Computed values

formula  space group  functional  transverse speed of sound in a polycrystal [km/s]  elastic Debye temperature [K]
Pt3TiNi2Al9  No. 146  SevenNet-l3i5 (machine-learned potential)  2.324  310.4
Ti2FeCoSb2  R3m  PBEsol  2.821  368.6
Ca3Hf2TiIr3Ga3  No. 44  r2SCAN  2.269  292.4
ordered BaSb0.75As0.25  No. 1  PET-OMat-S (machine-learned potential)  1.643  160.0
Rb4Na2BiAs  No. 12  r2SCAN  1.516  146.9
ordered PbSnSe0.5TeS0.5  No. 6  PET-OMat-S (machine-learned potential)  1.407  148.1
ordered Cd0.4Hg0.2Zn0.4S  No. 8  PBEsol  2.056  244.0
Ni6MnFe5  No. 8  MEAM (force field)  2.779  411.1
La2Ir2RhHg  No. 12  PET-MAD-S 1.6 (machine-learned potential)  1.689  208.2
Co4Pd  R-3m  r2SCAN  3.098  452.9
Y3Ga2SnGe  Cm  PET-OMat-S (machine-learned potential)  2.594  298.9
CoPt2O6  P-31m  PBEsol  2.589  397.3
Cs2Ga2AsPO  No. 8  PBEsol  2.071  233.1
ordered Zr0.75Ti0.25NiGe  No. 215  PBE0  3.570  467.0
RbHgBr3  C2/m  PBEsol  0.943  94.99
Hf4Ta4Mn7Ru  No. 215  SevenNet-l3i5 (machine-learned potential)  1.151  157.1
V3MoB4  Pm  SevenNet-0 (machine-learned potential)  3.910  617.3
Ni7PtCu  Fmm2  SevenNet-l3i5 (machine-learned potential)  2.633  390.2
La5YNi4Au4  No. 2  MACE-MPA-0 (machine-learned potential)  1.456  169.5
Pt5Se3S  P1  PET-MAD-S 1.6 (machine-learned potential)  2.045  258.9
ordered LaTe0.25Se0.5S1.25  No. 1  PET-OMAD-S (machine-learned potential)  1.683  193.7
FeCu2Co2Pt4  No. 8  EAM (force field)  1.831  264.4
Y2VAsO8  No. 82  PBEsol  3.582  527.2
ordered Cs2Te2.5Se0.5  No. 8  PET-OMAD-S+D3(BJ) (machine-learned potential)  1.374  135.5